Q: What does PET-OMAD-S (machine-learned potential) give for LaSn$_{2}$BiO$_{6}$ in R-3, #148 (+1.5% strain along the [11-20] axis, no transverse cell relaxation)?
A: The strain energy E$_{s}$ is 0.934 meV atom⁻¹ and the applied uniaxial stress (σ > 0 for tension) is 1.312 GPa.

Q: What does GGA-PBEsol give for a 2D sheet of ZnCl$_{2}$ (zinc dichloride) (both in-plane lattice constants changed by -0.75%)?
A: The strain energy E$_{s}$ is 1.534 meV atom⁻¹ and the average in-plane stress (tensile positive) is -0.484 N/m.